Formula  Symmetry  System  Functional  Remark  Result  expt.
orthorhombic GeWO5  No. 38  -  PET-OMAD-S (machine-learned potential)  without LO-TO splitting  top zone-centre optical mode 875 cm^-1  -
monoclinic Sn4S5Se3  No. 8  -1% isotropic strain within the (001) plane  DFT-LDA  -  m_e* 0.34 mₑ  -
orthorhombic SrPbZrTiO6  No. 25  in the BaSrZrTiO6 lattice  DFT (PBEsol)  -  lowest zone-center optical phonon frequency (negative if imaginary) -29.83 cm^-1; average electronic part of the relative permittivity 5.763; n_∞ (orientational average) 2.401  -
monoclinic MgZnO2  No. 8  -  DFT (PBEsol)  -  volume 12 Å³ per atom  -
tetragonal Ca3BiVO7  No. 107  -  DFT (PBE)  -  magnetization M 0.1 μB/atom  -
hexagonal SiSn  No. 187  -  DFT (r2SCAN)  -  volume 27 Å³ per atom  -
MgZnSi2N4  P21  +1.6% uniaxial strain along [100]  DFT (PBE)  -  theoretical bandgap energy 3.6 eV  -
rhombohedral KLuF4  No. 166  -  PET-MAD-S 1.6 (machine-learned potential)  -  lowest zone-center optical phonon frequency (negative if imaginary) 84.66 cm^-1  -
orthorhombic LiAuO  No. 70  P = 20 GPa  DFT (PBE)  -  volume 11 Å³ per atom  -
ilmenite-type LiNbO3  No. 148  -1.2% isotropic strain within the (0001) plane  DFT (PBE)  -  theoretical smallest valence-to-conduction band gap at the same k-point 3.736 eV  unstrained LiNbO3 (R3c): smallest direct gap = 4.3 eV (single crystal, 298 K, direct transition)
phenacite-type Ge3N4  -  ε_[0001] = -2%, uniaxial  DFT (PBE)  -  total energy per atom referenced to zero strain 5.995 meV/atom; σ (uniaxial, tension positive) -7.502 GPa  -
orthorhombic PtNi5  No. 47  ε_[001] = -2%, uniaxial  MEAM (force field)  -  total energy per atom referenced to zero strain 3.431 meV/atom; σ (uniaxial, tension positive) -4.888 GPa  -